Computed values

Compound, Space group, Case, expt., Functional, Remark, Result
Ba₂Sn, "I4/mmm, tetragonal", -, -, r2SCAN, doubtful: it relaxed to a cell whose proportions differ from the given one's by over 8%, density of states N(E) averaged over approximately EF ± 0.2 eV 0.878 states/eV per atom; average Fermi velocity 4.558 10⁵ m/s
LaZrAs₂, "R3̄m, rhombohedral", -, -, rev-vdW-DF2, -, density of states N(E) averaged over approximately EF ± 0.2 eV 0.448 states/eV per atom; average Fermi velocity 5.574 10⁵ m/s
In2Au3As5, R3m, -, -, PBEsol, -, density of states N(E) averaged over approximately EF ± 0.2 eV 0.559 states/eV per atom
Zn₃InAl, "P6₃mc, hexagonal", -, -, SG4, "doubtful: the k-mesh, or the interpolation on it, may be too coarse", density of states N(E) averaged over approximately EF ± 0.2 eV 0.353 states/eV per atom
Y₂Pt₂Au, "Immm, orthorhombic", -, -, r2SCAN+rVV10, "doubtful: the average over energy may be far from the value at the Fermi level itself, and can even change the other way", density of states N(E) averaged over approximately EF ± 0.2 eV 0.419 states/eV per atom
AuRh₃, "P6̄m2, hexagonal", on the lattice of IrRh3, -, HSE06, -, density of states N(E) averaged over approximately EF ± 0.2 eV 1.185 states/eV per atom; average Fermi velocity 3.970 10⁵ m/s
rock-salt InTe, -, "-3% uniaxial strain along [111], other dimensions held", -, HSE06, -, density of states N(E) averaged over approximately EF ± 0.2 eV 0.438 states/eV per atom; average Fermi velocity 10.21 10⁵ m/s; strain-induced change in total energy 5.369 meV atom⁻¹; tension-positive uniaxial stress -1.750 GPa
FeTe, "P6₃/mmc, hexagonal", -, "FeTe (P4/nmm): ordered moment 2 μB (for Fe, approximate, slightly off-stoichiometric)", PBEsol, -, density of states N(E) averaged over approximately EF ± 0.2 eV 0.847 states/eV per atom; average Fermi velocity 3.340 10⁵ m/s; spin polarization near the Fermi level -8.66 %; maximum local spin moment 1.543 Bohr magnetons
LiRuIn2, Fm-3m, -, -, PBEsol, -, density of states N(E) averaged over approximately EF ± 0.2 eV 0.488 states/eV per atom; average Fermi velocity 6.525 10⁵ m/s; ħω_p (directional average) 6.000 eV; orientation-averaged ρλ product 9.847 10⁻¹⁶ Ω m²
WIrCu, P4/nmm, -, -, HSE06, -, density of states N(E) averaged over approximately EF ± 0.2 eV 0.496 states/eV per atom
LuRhAu₂, "P4/mmm, tetragonal", on the lattice of ScRhAu2, -, HSE06, -, density of states N(E) averaged over approximately EF ± 0.2 eV 0.130 states/eV per atom
TiNb₂Ga, "P4/mmm, tetragonal", -, -, r2SCAN+SOC, -, density of states N(E) averaged over approximately EF ± 0.2 eV 0.940 states/eV per atom
Ti2IrSi5, C222, on the lattice of Ti2IrAl5, -, rev-vdW-DF2, -, density of states N(E) averaged over approximately EF ± 0.2 eV 0.569 states/eV per atom
LiAg2Ge, Fm-3m, -, -, r2SCAN-L, -, density of states N(E) averaged over approximately EF ± 0.2 eV 0.255 states/eV per atom; average Fermi velocity 9.938 10⁵ m/s
Hf2GaAl, Fm-3m, -, -, PBEsol, -, density of states N(E) averaged over approximately EF ± 0.2 eV 1.048 states/eV per atom; average Fermi velocity 4.371 10⁵ m/s
VRh₂Ni, "P4/mmm, tetragonal", -, -, r2SCAN, -, density of states N(E) averaged over approximately EF ± 0.2 eV 0.945 states/eV per atom; average Fermi velocity 2.740 10⁵ m/s
SrAg₂Al₂, "I4/mmm, tetragonal", -, -, r2SCAN, -, density of states N(E) averaged over approximately EF ± 0.2 eV 0.446 states/eV per atom; ħω_p (directional average) 5.557 eV; unscreened plasma energy in the basal plane 5.278 eV; Drude plasma energy ħω_p along the c axis 6.077 eV; orientation-averaged ρλ product 13.03 10⁻¹⁶ Ω m²; in-plane ρλ product 13.58 10⁻¹⁶ Ω m²
ordered AuGaPSb₀.₅As₀.₅, "P2, monoclinic", -, -, PBEsol, -, density of states N(E) averaged over approximately EF ± 0.2 eV 0.321 states/eV per atom; isotropic shear modulus μ (Hill approximation) 22.06 GPa; polycrystalline Young's modulus (Hill) 59.97 GPa; Voigt-Reuss-Hill Poisson ratio ν_VRH 0.359; polycrystalline P-wave velocity 3.704 km/s; transverse sound velocity vt of the polycrystalline aggregate 1.737 km/s
NbAl, "P4/nmm, tetragonal", -, -, r2SCAN+SOC, -, density of states N(E) averaged over approximately EF ± 0.2 eV 0.702 states/eV per atom; average Fermi velocity 4.047 10⁵ m/s
Ga7Sn3, C2/m, -, -, PBEsol, doubtful, density of states N(E) averaged over approximately EF ± 0.2 eV 0.382 states/eV per atom
ScTiPtGa, "P4mm, tetragonal", -, -, LAK, -, density of states N(E) averaged over approximately EF ± 0.2 eV 0.751 states/eV per atom; average Fermi velocity 2.685 10⁵ m/s
Zr₂Si₃C₅, "I4̄m2, tetragonal", on the lattice of Ti2Si3C5, -, PBEsol, -, density of states N(E) averaged over approximately EF ± 0.2 eV 0.122 states/eV per atom
Sr₂RuGa, "R3m, rhombohedral", -, -, MS-PBEl, -, density of states N(E) averaged over approximately EF ± 0.2 eV 0.802 states/eV per atom; average Fermi velocity 3.794 10⁵ m/s
MnFe₂Pt₃, "P2/m, monoclinic", -, -, PBEsol, not the ground state, density of states N(E) averaged over approximately EF ± 0.2 eV 0.734 states/eV per atom; spin polarization near the Fermi level -9.76 %; isotropic shear modulus μ (Hill approximation) 97.25 GPa; polycrystalline Young's modulus (Hill) 252.2 GPa; maximum local spin moment 3.508 Bohr magnetons; Voigt-Reuss-Hill Poisson ratio ν_VRH 0.297